Computed values

According to DFT (r2SCAN), potassium aurate(III) (KAuO2) [Pmmm] has a shear elastic modulus of 25 GPa and a Young's modulus E of 66 GPa.
At the DFT (r2SCAN) level, Li3Ag2F4 [P-3m1] shows a shear elastic modulus of 33 GPa and a Young's modulus E of 87 GPa.
At the DFT (r2SCAN) level, Ca4ScN3 [R-3m] shows a shear elastic modulus of 19 GPa and a Young's modulus E of 51 GPa.
At the r²SCAN+rVV10 level, NiGeS [Pbca] shows a shear elastic modulus of 82 GPa and a Young's modulus E of 202 GPa.
At the r²SCAN+D3 level, PtRhTe3 [P63mc] shows a shear elastic modulus of 36 GPa and a Young's modulus E of 93 GPa.
At the DFT (r2SCAN) level, Ti2Nb3Co4CuSi5 [I-4m2] shows a shear elastic modulus of 109 GPa and a Young's modulus E of 275 GPa.
At the DFT (r2SCAN) level, ScCdSbTe [P63mc] shows a shear elastic modulus of 20 GPa and a Young's modulus E of 54 GPa.
According to DFT (r2SCAN), FePdP [Pnma] has a shear elastic modulus of 69 GPa and a Young's modulus E of 181 GPa.
At the r²SCAN+rVV10 level, ZnIn2SnN4 [I-4] shows a shear elastic modulus of 60 GPa and a Young's modulus E of 159 GPa.
According to r²SCAN+U, ditungsten pentoxide (W2O5) [C2/c] has a shear elastic modulus of 75 GPa and a Young's modulus E of 193 GPa.
According to DFT (r2SCAN), ZnSc9N10 [P4/m] has a shear elastic modulus of 141 GPa and a Young's modulus E of 344 GPa.
According to r²SCAN+U, MnTi2O6 [P42/mnm] has a shear elastic modulus of 121 GPa and a Young's modulus E of 310 GPa.
According to DFT (r2SCAN), Ni3In2Ga [P6/mmm] has a shear elastic modulus of 60 GPa and a Young's modulus E of 155 GPa.
At the r²SCAN+rVV10 level, Cs2SiICl3 [Pnma] shows a shear elastic modulus of 5 GPa and a Young's modulus E of 14 GPa.
According to DFT (r2SCAN), Hf3Ge [P42/n] has a shear elastic modulus of 69 GPa and a Young's modulus E of 175 GPa.
According to DFT (r2SCAN), Y2MgHfO6 [P21/c] has a shear elastic modulus of 83 GPa and a Young's modulus E of 213 GPa.
According to r²SCAN+rVV10, K2CuV2O7 [P-421m] has a shear elastic modulus of 21 GPa and a Young's modulus E of 55 GPa.
According to r²SCAN+rVV10, As2S3 [P63cm] has a shear elastic modulus of 11 GPa and a Young's modulus E of 26 GPa. In the lab, As2S3 (amorphous) shows a shear modulus of 6.24 GPa (glass, listed for glass transition range) and a Young's modulus of 15.9 GPa (298 K).
At the DFT (r2SCAN) level, Cu7S3Cl4 [P3m1] shows a shear elastic modulus of 12 GPa and a Young's modulus E of 34 GPa.
According to r²SCAN+rVV10, CuCdPtO4 [P2/m] has a shear elastic modulus of 41 GPa and a Young's modulus E of 111 GPa.
At the DFT (r2SCAN) level, NiGaAl2 [Pnma] shows a shear elastic modulus of 71 GPa and a Young's modulus E of 177 GPa.
At the DFT (r2SCAN) level, Al5Rh(BO3)6 [P-3] shows a shear elastic modulus of 145 GPa and a Young's modulus E of 359 GPa.
According to r²SCAN+rVV10, BeSnTe2 [P3m1] has a shear elastic modulus of 23 GPa and a Young's modulus E of 58 GPa.
According to DFT (r2SCAN), ZnAl2GeSb4 [I-42m] has a shear elastic modulus of 32 GPa and a Young's modulus E of 80 GPa.